| crystal | case | method | remark | result |
|---|---|---|---|---|
| gas-phase dissociation GaCl2(hmds)⁻ → GaCl2⁻ + hmds | hmds: bis(trimethylsilyl)amido | ωB97M-V//ωB97X-D3(BJ) | not checked against measurements | dissociation energy D_0 2.27 eV |
| Cl-terminated Si(100)-(2×1) (one Cl per dimer atom) | one impact of a neutral 50 eV Xe atom, vertical incidence, aimed 0.1 Å from the highest Si, line passing 0.75 Å from an Cl at z = +1.9 Å and 0.10 Å from an Si at z = 0 (z up from the top), slab 0 K, depth below the host's top atom, negative above | r²SCAN molecular dynamics | one trajectory, not a mean | instantaneous penetration depth of the projectile at 55.3 fs -2.01 Å; instantaneous penetration depth of the projectile at 182.7 fs 1.62 Å; instantaneous penetration depth of the projectile at 365.7 fs 0.29 Å; instantaneous penetration depth of the projectile at 560.7 fs -2.39 Å; instantaneous penetration depth of the projectile at 812.7 fs -5.81 Å |
| elementary step W(CO)5* + * → W(CO)4* + CO* on W(110) | - | RPBE//rev-vdW-DF2 | this method puts whole depositions too far uphill; a ligand is bound by another atom than usual | surface reaction energy ΔE, each adsorbate in its own cell -0.36 eV |
| aqueous cleavage of the Si-Ge bond of Si(OH)2-Ge on an edge of a ten-atom cage cut from silicon and capped with H, as on a (100) face, with Si elsewhere (a cluster model of SiGe) by HF2⁻ | microsolvated by 3 extra waters, 1 mol/L etchant, associative route | r²SCAN-D4/SMD//B3LYP-D4 | this method missed its lab check | G(product complex) − G(separated reactants) at 25 °C -73.7 kJ mol⁻¹ |